Crystal; System; Functional; Remark; Result
attack of F⁻(aq) that cleaves the Zr–O linkage in ZrF3–OSi(OH)3 (a molecular model of zirconium silicate); with 3 extra explicit water molecules and 1 M etchant, route where the new group first attaches to the metal; LC-ωPBE-D3(BJ)/SMD//B3LYP-D4; "this method missed its lab check; no saddle was found, so a constrained structure stands in for it; includes the metal's uptake of water; the metal may hold too few waters; forms with a further bridge, which can be much lower, were left out"; Gibbs energy of the third transition state relative to the separated reactants (Zr-O breaks, 25 °C) -45.9 kJ/mol
β-Si3N4(0001) with 6.0 Si-H and 6.0 NH per nm²; etch step (*N)2(*NH)SiH + HF(g) + NH3(g) → (*N)2SiHF···*NH2 + NH3(g) (HF adding across the Si-N back bond (to *NH), with NH3 as the proton's relay), 1.50 nm² cell; r²SCAN+rVV10; -; "Si-F distance at the transition state (a bond that the reaction forms) 1.76 Å; N-H distance at the transition state (a bond that the reaction forms, shorter of two) 1.01 Å; N-H distance at the transition state (a bond that the reaction forms, longer of two) 1.28 Å; F-H distance at the transition state (a bond that the reaction breaks) 2.23 Å; N-H distance at the transition state (a bond that the reaction breaks) 1.36 Å; lower bound on the transition state's imaginary frequency 956 cm-1"
clean TiC(100) surface; ordered monolayer of the phosphonic acid C6H7O3P (R-PO(OH)2 → RPO3H* + ½ H2, R = phenyl), 3.57 molecules/nm², 1 per cell; optB88-vdW on rev-vdW-DF2 geometries; "not checked against measurements; noisy by about 0.05 eV"; work function of the uncoated surface 4.70 eV
O_i near the a-ZrO2/a-SiO2 interface; on the a-ZrO2 side, 0.8 Å from interface 1, bonds: 2 O at charge +2, 3 Zr at charge -2, Fermi level at the valence band maximum of a-ZrO2, chemical potential from O2 molecules; HISS; "one site in one model; the defect moves or rebonds away from this site; not converged with the cell's size; its depth differs with its charge; not checked against measurements"; formation energy (charge -2) 5.51 eV
amorphous Ga2O3; "O atom (bonded to 3 Ga; 2.69 Å from the defect) at an O vacancy holding one H (charge +1; as H on metal; the missing O was bonded to 3 Ga; nearest metals Ga at 1.7 Å, Ga at 1.9 Å, Ga at 2.3 Å, Ga at 3.0 Å and Ga at 3.7 Å)"; LAK on r²SCAN geometries; "such values missed their lab check; a learned potential made the glass"; quadrupole coupling C_Q of ¹⁷O 5.57 MHz
gas-phase reaction WCl5 + Si(OH)(NH2)3 → W(OSi(NH2)3)Cl4 + HCl; "second reactant: a molecular model of a silanol on nitride; surface modeled: silicon nitride"; r²SCAN-D4//ωB97X-D3(BJ); "not checked against measurements; the new group bends back onto the metal, which a surface may not allow; strong spin-orbit coupling is left out"; reaction enthalpy at 298 K -103.0 kJ/mol
Si28B24N54C8H10 model of amorphous SiBCN with 8 at.% hydrogen; one Xe atom, min.-energy site, 1 cell, d(center–nearest atom) = 2.94 Å in pristine glass, min. contact d(Xe···H) = 2.95 Å; rev-vdW-DF2 on r²SCAN+rVV10 geometries; "not checked against measurements; the glass is a bond-switching model"; solution energy (from the free gas, negative if bound) -0.53 eV
amorphous Al2O3 with 7.2 OH per nm²; "N atom (bonded to 2 C and Zr; one of 3 alike) of intact adsorbed Zr(NEtMe)4, coverage 0.45 per nm²"; r²SCAN+rVV10; "one small patch, and a learned potential made the glass; the surface is metastable, as it has a lower form; at best metastable, as a reacted form is lower; a bond of the surface opens"; "bond length N-C 1.45 Å; bond length N-Zr 2.04 Å; height above the adsorbate-free surface's top heavy atom 3.0 Å"